Computed values

Within LDA, a (001) film of VW2 (slab thickness ca. 13 Å, Miller indices {110} referred to the underlying cubic lattice) is found to have a work function of 5.05 eV. Within PBE+D3(BJ), Mo3S4Se2 (Cm) is found to have a mean spacing of the layers of 6.172 Å. Within PBE, the (110) GeSiO4 surface (#20) (15.2 Å thick film) is found to have a mean distance to the nearest neighbour of 1.653 Å, a distance between the film's outermost nuclei of 14.09 Å and a shortest distance between two atoms of 1.610 Å. A sheet of SnGeSe4 was studied in HSE06@PBE, where its electron affinity equals 5.31 eV. the (110) WMo6 surface (#12) (4.3 Å thick film) was studied in PBE, where its mean distance to the nearest neighbour equals 2.473 Å, its distance between the film's outermost nuclei equals 3.181 Å and its shortest distance between two atoms equals 2.448 Å. Within RPBE, the (11-20) surface of NiFe (P-6m2) (7.4 Å film) is found to have a density of states within about 0.2 eV of the Fermi level of 1.038 states/eV per atom, a spin polarisation near the Fermi level of -64.93 % and a largest spin moment on one atom of 3.067 μB. MgAlInS4 (#74) was studied in RPBE, where its energy of mixing from MgIn2S4 and MgAl2S4 in the Fd-3m structure equals 19.38 meV/atom. Within LDA, PtPdGeSi (Pmn21) is found to have a density of states within about 0.2 eV of the Fermi level of 0.273 states/eV per atom.